Computed values

r²SCAN+D3(BJ)-ATM+SOC predicts that CsLuSeTe [R3m] has a ΔH$_f$ of -1.76 eV/atom. PBEsol gives Nb$_5$Mo$_3$ [P4/mmm] ((100) biaxial strain, ε = +2%) a lowest Γ-point phonon frequency excluding acoustic modes (imaginary reported as negative) of 48.11 cm⁻¹. PBEsol predicts that Hf$_4$CoP [I422] has a DOS near E$_F$ (about ±0.2 eV) of 0.888 states/eV per atom, a Voigt–Reuss–Hill shear modulus of 56.25 GPa, a Hill-averaged Young's modulus of 150.1 GPa, an elastic stiffness constant C$_{11}$ of 234.4 GPa, an elastic stiffness constant C$_{12}$ of 136.1 GPa and an elastic stiffness constant C$_{13}$ of 105.9 GPa. PBEsol gives BaLa$_2$ZnSe$_5$ [I4/mcm] (remark: without LO-TO splitting) a highest Γ-point phonon frequency of 261 cm⁻¹. HSE06 predicts that YSc$_2$InN$_4$ [Pmmm] has a unit-cell edge length a of 3.280 Å, a lattice parameter b of 4.682 Å, a c-axis lattice parameter of 6.490 Å, a mass per unit volume of 5.825 g cm⁻³ and an average nearest-neighbor distance of 2.295 Å. LDA predicts that Co$_3$CuAl$_2$ [P4mm] ((001) biaxial strain, ε = +1.5%) has a magnetic moment of 0.38 μB/atom. vdW-DF3-opt2 gives NaLiZrF$_6$ [P312] a bulk modulus B of 53 GPa. DSH gives CaPdO$_3$ [P6$_3$mc] a calculated bandgap of 4.74 eV. r2SCAN predicts that ZrSn$_6$ [Fm-3m] has a mass per unit volume of 7.129 g cm⁻³, an average nearest-neighbor distance of 3.210 Å, a unit-cell edge length a of 9.080 Å and a mean bond length between the Sn site and its 10 nearest neighbours of 3.210 Å. PBEsol predicts that ZrW$_5$N$_6$ [P-3m1] has a V/N of 10.3 Å³ per atom. PET-OMAD-S (machine-learned potential) predicts that Pb$_5$Se$_4$Te [C2/m] has a V/N of 29.4 Å³ per atom. SCAN0 gives NaLiTe [F-43m] a calculated bandgap of 4.26 eV. rVV10 predicts that TaNbPt2S6Se2 [Cm] has a bulk modulus B of 49 GPa. HSE06 gives BaAgGe [P4/nmm] a DOS near E$_F$ (about ±0.2 eV) of 0.681 states/eV per atom. HSE06 predicts that Ca$_3$SeSi$_3$ [Cmmm] has a ΔH$_f$ of -0.45 eV/atom. r2SCAN predicts that CoPtSi$_4$ [P4/mmm] (external pressure of 9 GPa) has a V/N of 13.5 Å³ per atom.